WF6 on α-cristobalite SiO2(101) with 4.9 single silanols per nm², associative (non-dissociative) adsorption at 0.61 nm⁻² by r²SCAN+rVV10 -> closest nonbonded contact between adsorbate F and surface H 2.35 angstrom, largest-magnitude change in W-F bond length on adsorption (signed) 0.010 angstrom
NF3 on NH-covered TiN(111) (θ = 1 ML NH, next-layer N sites), associative (non-dissociative) adsorption at 1.08 nm⁻² by r²SCAN+rVV10 (remark: an idealized termination; at best metastable, as a reacted form is lower in r2SCAN+rVV10) -> closest nonbonded contact between adsorbate F and surface H 2.58 angstrom, largest-magnitude change in F-N bond length on adsorption (signed) 0.002 angstrom
SF6 adsorbed on β-Si3N4(0001) carrying 6.0 F atoms and 6.0 NH groups per square nanometre, associative (non-dissociative) adsorption at 0.67 nm⁻² by r²SCAN+rVV10 -> closest nonbonded contact between adsorbate F and surface H 2.34 angstrom, largest-magnitude change in S-F bond length on adsorption (signed) 0.018 angstrom
SF6 adsorbed on H-terminated 4H-SiC(0001), with one H on each top Si atom, associative (non-dissociative) adsorption at 1.02 nm⁻² by r²SCAN+rVV10 -> closest nonbonded contact between adsorbate F and surface H 2.79 angstrom, largest-magnitude change in S-F bond length on adsorption (signed) -0.001 angstrom